| formula | space group | functional | remark | average electron effective mass [m₀] |
|---|---|---|---|---|
| BaSrMo2O8 | I-4m2 | r2SCAN | - | 1.17 |
| HgMgTe4Zn2 | I-4 | mTASK | - | 0.17 |
| Ge3SeTe2 | P3m1 | TASK | - | 0.17 |
| NO2SrTa | P4mm | PBEsol | - | 0.47 |
| Al6AsBP6 | R3m | PBEsol | - | 0.21 |
| AlPt2SbZr2 | I-42d | r²SCAN+rVV10 | doubtful | 0.89 |
| C5GeSi4 | Imm2 | r2SCAN | doubtful | 0.29 |
| BiCaCuTe3 | P21/m | AK13 | - | 0.47 |
| AsBaLi | P4/nmm | r2SCAN | doubtful | 0.20 |
| CsLuO2 | P63/mmc | PBEsol | - | 0.43 |
| B12AsP | R3m | PBEsol | - | 0.36 |
| Ba4ClSbTe2 | I4/mmm | HSE06 | doubtful | 0.38 |
| MoN2Zn | P63/mmc | LDA | doubtful: the gap is so narrow that the bands may be inverted | 0.50 |
| Cs2F6KNa3 | C2 | r2SCAN | - | 0.54 |
| LaYTl2S4 | P2/m | r2SCAN | - | 1.46 |
| BaINSr | P-6m2 | GLLB-SC | - | 0.66 |
| monocalcium gallate | Fd-3m | LDA | - | 0.31 |
| Pb4GeS3Se2 | I4mm | r2SCAN | - | 0.30 |
| MgP3SbSn2Zn | P1 | SG4 | - | 0.07 |
| MoO12Y6 | R-3 | HLE17 | doubtful | 7.39 |
| Be3HgS3Se | R3m | r²SCAN+D3(BJ) | - | 0.38 |
| ScAgSe2 | P3m1 | PBEsol | - | 0.77 |
| BiBr6Li2Tl | R-3 | r2SCAN | doubtful | 0.63 |
| Ge3S2Te | P-3m1 | r²SCAN+rVV10 | doubtful: the gap is so narrow that the bands may be inverted | 0.08 |
| Au2GeO3 | Cc | PBEsol | - | 0.71 |
| Rb2BaMgSb2 | P-4m2 | optB88-vdW | - | 0.13 |
| HgIn2PbBr4 | C2/m | r2SCAN | - | 0.36 |
| La4Sb2S3 | P-3m1 | LDA | - | 0.60 |
| Br4CaI2Th | C2 | r²SCAN+D4 | - | 1.59 |
| NaBaHgBi | F-43m | r2SCAN | - | 0.19 |
| Ba2Ag2O3 | C2/m | r2SCAN | - | 0.72 |
| cesium dibromoiodate(I) | P63/mmc | BEEF-vdW | doubtful: it relaxed to a cell whose proportions differ from the given one's by over 8% | 0.94 |